Simulation summary

anatase polymorph of TiO2 with 1 O-site vacancy and substitution of 2 Ti by Dy per 12 formula units, lowest arrangement found, stress-free, space group P1, the ideal anatase cell's axes a ≤ b by LDA (remark: the same calculation in r2SCAN+rVV10 missed its lab check; the anatase cell may be better seen as another phase, as it has trigonal-prismatic sites; the anatase cell is partly reconstructed) -> soft-mode frequency along c 374 cm-1, soft-mode share of the ionic permittivity along a 0.06